According to DD-PBE0 on HSE06 geometries, a complex of substitutional tin on the gallium site and substitutional calcium on the gallium site (Sn_Ga–Ca_Ga) in wurtzite gallium(III) nitride (space group P6_3mc) (charge +1, spin 1/2, about C1 symmetry, nucleus: Ga with 4 N at 1.92 to 1.96 Å, 1.96 Å from the atom with the most spin) has an e²qQ/h for ⁶⁹Ga of 21.0 MHz and a Voronoi atomic spin population ρ of -0.007 electrons.